Computed values

InCl₂(H₂O)–OIn(OH)₂(H₂O) + H2O (aqueous In–O cleavage, In₂O₃ cluster model), microsolvated by 3 additional waters, hydrolysis in pure water | ωB97M-V/C-PCM//B3LYP-D4 (remark: this method missed its lab check; the change with temperature is unreliable; the metal has fewer neighbors than in many solids, so may react far more easily than its film; the metal may hold too few waters; ωB97M-V's barriers on metals are below measured ones; forms with a further bridge, which can be much lower, were left out) | log10 of the Eyring rate per bond in s⁻¹ (80 °C, in pure water) 7.5 | log10 of the Eyring rate per bond in s⁻¹ (160 °C, in pure water) 8.6
β-Si3N4(0001) with 6.0 F and 6.0 NH per nm², etch step (*N)2(*NH)SiF + H2O(g) → (*N)(*NH)SiF(OH) + *NH (H2O breaking the Si-N back bond (to *N)), 1.50 nm² cell | HSE06-D3(BJ)//r2SCAN+rVV10 (remark: one edge is a state of the slab's back) | calculated gap of the thin slab with its surface states (before the step) 5.01 eV | highest occupied level of the slab (before the step, relative to vacuum) -6.91 eV | lowest unoccupied level of the slab (before the step, relative to vacuum) -1.90 eV | calculated gap of the thin slab with its surface states (with the products adsorbed) 5.02 eV
HfSiO4 [I41/amd], P on Si's site next to Ti on Hf's site, charge 0, C2v symmetry, atom: the defect's P, with 4 O as neighbours | r2SCAN | single-atom (Einstein) wavenumber (stiffest axis, with all other atoms held) 787 cm-1 | single-atom (Einstein) wavenumber (middle axis, with all other atoms held) 768 cm-1 | single-atom (Einstein) wavenumber (softest axis, with all other atoms held) 670 cm-1
Si₂N₂O [Cmc2₁, No. 36], Co atom occupying a Si lattice site (Co_Si), charge +1, spin 3, about C1 symmetry, nucleus: N with 2 Si at 1.75 to 1.76 Å and 1 Co at 1.91 Å, 1.91 Å from the atom with the most spin | DD-PBE0 on HSE06 geometries | isotropic ¹⁴N hyperfine coupling a 11.2 MHz | axial ¹⁴N hyperfine coupling b (A∥ = a + 2b) 5.17 MHz | quadrupole coupling eQVzz/h of ¹⁴N 3.87 MHz | net spin on the atom (in its Voronoi cell) 0.845 electrons
α-Al₂O₃ [R3̄c, No. 167], C–Hf defect pair (C_O–Hf_Al), most stable geometry for each charge state | r2SCAN (remark: not checked against measurements) | transition level above valence band (0/-1) 3.86 eV | pressure coefficient of the transition level's height above the valence band (0/-1) 12 meV/GPa | pressure coefficient of the transition level's depth below the conduction band (0/-1) 37 meV/GPa
clean monoclinic HfO₂(1̄11) slab, surface O atom (bonded to 3 Hf, and to Ta of the adsorbate; 1.0 Å below the adsorbate-free surface's top heavy atom; one of 2 alike) beside reacted TaF5 (split into F4Ta (on Hf and O) and F (on Hf)), areal coverage of 0.76 per square nanometer | HSE06 ΔSCF on r2SCAN+rVV10 geometries (remark: its lab check passed, but had no case like this; other products may be lower) | core-level O 1s binding energy (from the vacuum level of the adsorbate-free surface, calibrated to one measured line) 535.55 eV | core-level O 1s binding-energy shift (relative to the substrate's own line) 0.07 eV
titanium aluminum nitride Ti₂AlN [P6₃/mmc, No. 194], boron trapped by the titanium vacancy, B surrounded by 4 Al and 5 Ti, one Al atom transferred from the Al to the Ti sublattice | r2SCAN | Bader charge of B -1.77 e | Bader volume of B 20.1 Å³
4H-SiC [P6₃mc, No. 186], pair made of a B atom occupying a C lattice site and a vanadium atom occupying a Si lattice site, 4H polytype, charge -1, spin 1/2, on the quasi-cubic site of C and the quasi-cubic site of Si, about Cs symmetry, nucleus: B with 3 Si at 1.92 to 1.93 Å and 1 V at 2.00 Å, part of the defect, 2.0 Å from the atom with the most spin | r2SCAN on HSE06 geometries (remark: a mean over unlike nuclei or directions; sensitive to the k-mesh) | quadrupole coupling eQVzz/h of ¹¹B 0.17 MHz | net spin on the atom (in its Voronoi cell) -0.028 electrons
non-crystalline SiO₂ with 2.1 O–Si(CH3)3 and 2.1 OH per nm², recoil ejection of Si(OH)2 from the surface, Si(OH)₂ launched as a whole along the outward normal, its Si having 2 bonds to surface O and lying 4.83 Å below the outermost atom, 1.45 nm² surface cell, T = 0 K | r2SCAN (remark: a learned potential made the glass) | mean length of its Si-O bonds to the surface (before the kick) 1.63 Å | mean Si-O bond length within the group (before the kick) 1.60 Å | mean O-H bond length within the group (before the kick) 0.97 Å | total Bader charge of the group (before the kick) 1.60 e | Bader charge of the kicked Si (before the kick) 3.22 e | mean Bader charge of the O bonded to it (before the kick) -1.62 e
zb-AlN:Sr,Ti with Sr on 12.5% and Ti on 12.5% of cation sites, stress-free, Al₃₆Sr₆Ti₆N₄₈ SQS supercell, one configuration | r2SCAN+rVV10 (remark: not checked against measurements) | lattice constant a 4.532 Å
titanium interstitial in amorphous Al₂O₃, charge state q = 0, lowest-energy site per supercell, averaged over supercells | DD-PBE0 on r2SCAN geometries (remark: not checked against measurements; a learned potential made the glass; charge or spin leaves the guest in some cells) | solution energy (against a free Ti atom) -2.32 eV
TiN(111)–orthorhombic Hf₀.₅Zr₀.₅O₂–TiN(111) sandwich structure with its oxygen content raised by 5.6 atoms/nm², O atom (bonded to 3 Ti at 2.18 to 2.19 Å and 2 Zr at 2.27 to 2.36 Å; 2.9 Å from the defect's centre; 1.3 Å outside the electrode's outer plane that the polarization points away from) at H on O's site (1.2 Å outside the electrode's outer plane that the polarization points away from) in a stack | r2SCAN (remark: one small model of the interface; the oxide has a head-to-head domain wall) | Bader charge of O (ground state) -1.42 e